DFT results

| Compound | Case | Method | Remark | ⁶⁷Zn quadrupolar coupling constant C_Q [MHz] | Electric field gradient asymmetry parameter |
|---|---|---|---|---|---|
| amorphous InGaZnO4 quenched at 270 K/ps | Zn atom (neighbours O at 1.85, 1.93, 2.06 and 2.16 Å; nearest metal In at 2.98 Å; 2.73 Å from the defect) at interstitial H (charge +1; as a hydroxyl; nearest metals Zn at 2.6 Å, Zn at 2.6 Å, Zn at 2.7 Å, In at 2.9 Å and Ga at 3.1 Å) | LAK on r2SCAN geometries | such values missed their lab check; a learned potential made the glass | -33.3 | 0.71 |